Compound & Symmetry & System & Functional & Remark & Result & observed \\
\hline
Cs$_{3}$YSb$_{2}$O$_{6}$ & P-3m1 & - & r2SCAN+rVV10 & - & mass per unit volume 5.27 g/cc; energy above the convex hull of competing phases -23 meV atom⁻¹; atomisation energy per atom 4.64 eV/atom & - \\
BaMg$_{2}$F$_{6}$ & P4/mmm & - & r2SCAN meta-GGA & without LO-TO splitting & highest optical phonon frequency at Γ 644 cm^-1 & - \\
HfZr2N3 & I4/mmm & - & r2SCAN meta-GGA & - & atomic volume 12 Å³ per atom & - \\
Tl$_{2}$Te$_{3}$ & C2/c & - & r2SCAN meta-GGA & - & high-frequency dielectric constant 17.89 & - \\
TlGeI$_{2}$Cl & Cmc2$_{1}$ & - & r2SCAN with spin-orbit coupling & - & VB-edge spin splitting Δ$_{v}$ from r2SCAN 38 meV; spin splitting at the bottom of the conduction band with the r2SCAN meta-GGA 8 meV; α$_{R}$ (CBM, r2SCAN) 0.29 eV Å; r²SCAN single-axis weight of the spin polarisation at the bottom of the conduction band 61 %; r²SCAN-calculated overall uniaxial share of spin polarisation at the conduction band edge 54 % & - \\
Ge$_{2}$As$_{2}$Te$_{5}$ & P-3m1 & - & optB86b-vdW & - & magnetic moment 0.0 μB per atom & - \\
TiO & P-62m & - & r2SCAN+rVV10 & - & mass per unit volume 5.21 g/cc; energy above the convex hull of competing phases -81 meV atom⁻¹; atomisation energy per atom 6.75 eV/atom; DOS at E$_{F}$ 0.09 per eV per atom & TiO (phase not stated): density = 4.89 g/cm³ (298 K), cohesive energy = 1238.8 kJ/mol (atomisation enthalpy at 298 K) \\
SrNi$_{2}$As$_{2}$ & I4/mmm & element: Ni & PBEsol, harmonic & - & PBEsol frequency of the lowest zone-center optical mode (imaginary given as negative) -27 cm^-1; PBEsol wavenumber of the highest mode at q = 0 with no LO-TO correction 237 cm^-1; PBEsol-calculated frequency of the lowest-lying cell-doubling phonon (negative for an unstable mode) -10 cm^-1; PBEsol minimum phonon frequency ω$_{min}$ (negative if imaginary, otherwise set to 0) -30 cm^-1; PBEsol highest phonon frequency ω$_{max}$ 237 cm^-1 & - \\
Sr3Sc2O5Cl2 & I4/mmm & - & r2SCAN meta-GGA & - & formation energy per atom -3.4 eV/atom & - \\
Li$_{2}$SrHfF$_{8}$ & I-4 & - & r2SCAN meta-GGA & - & r2SCAN electronic dielectric constant 2.22 & - \\
CaIn2O4 & R-3m & - & r2SCAN meta-GGA & - & magnetic moment 0.0 μB per atom & - \\
LiAs3O4Cl2 & P1 & - & r2SCAN+rVV10 & - & energy above the convex hull of competing phases 28 meV atom⁻¹ & - \\